Simulation summary

formula  case  method  remark  0 K thermochemical limit for the reaction [eV]
the gas-phase dissociative ionization e⁻ + SiMe(OMe) → SiMe + OCH3⁺ (rearranged) + 2 e⁻  -  CCSD(T)//ωB97X-D3(BJ)  not checked against measurements  11.90
fragmentation of a free CuS molecule into atomic copper and the S⁻ anion upon electron capture  -  r2SCAN-D4//ωB97X-D3(BJ)  not checked against measurements  1.05
reaction Ta(SiH<sub>3</sub>)F<sub>4</sub>(g) + e⁻ → Ta(SiH<sub>3</sub>)F<sub>3</sub>⁺(g) + F(g) + 2e⁻  -  B2GP-PLYP-D3(BJ)//ωB97X-D3(BJ)  not checked against measurements  13.20
electron-impact fragmentation of GaHCl<sub>2</sub> gas into the cation GaCl<sub>2</sub>⁺ and the atomic anion H⁻  -  B2GP-PLYP-D3(BJ)//ωB97X-D3(BJ)  not checked against measurements  10.80
gas-phase dissociative ionization e⁻ + RhCp(py) → Rh(py) + Cp⁺ + 2 e⁻  py: pyridine  PBE0-D3(BJ)//ωB97X-D3(BJ)  not checked against measurements  11.98
the gas-phase dissociative ionization e⁻ + HfMeF → HfF + CH3⁺ + 2 e⁻  -  B2GP-PLYP-D3(BJ)//ωB97X-D3(BJ)  not checked against measurements; the spin-orbit correction may lower a closed shell slightly too much  12.68
gas-phase ion-pair formation e⁻ + CH2FCH=CH2 → C2H3⁺ + CH2F⁻ + e⁻  parent molecule: 3-fluoropropene  B2GP-PLYP-D3(BJ)//ωB97X-D3(BJ)  not checked against measurements  12.75
gas-phase dissociative electron attachment e⁻ + GaH(OtBu) → GaH + OtBu⁻  -  B2GP-PLYP-D3(BJ)//ωB97X-D3(BJ)  not checked against measurements  0.73
the gas-phase dissociative electron attachment e⁻ + C6F12O → CF3CF2C(O)C(CF3)2 + F⁻  parent molecule: perfluoro(2-methyl-3-pentanone)  B2GP-PLYP-D3(BJ)//ωB97X-D3(BJ)  not checked against measurements  1.02
the gas-phase ion-pair formation e⁻ + Si(NH2)(OMe)3 → Si(OMe)3⁺ + NH2⁻ + e⁻  -  PBE0-D3(BJ)//ωB97X-D3(BJ)  not checked against measurements  10.36
electron-impact fragmentation of InH<sub>3</sub>(OH<sub>2</sub>) gas into the cation InH<sub>2</sub>(OH<sub>2</sub>)⁺ and the atomic anion H⁻  -  B2GP-PLYP-D3(BJ)//ωB97X-D3(BJ)  not checked against measurements  8.25
dissociative ionization of gaseous Nb(NH<sub>2</sub>) to Nb + NH<sub>2</sub>⁺ + 2 e⁻ by electron impact  -  r2SCAN-D4//ωB97X-D3(BJ)  not checked against measurements  14.84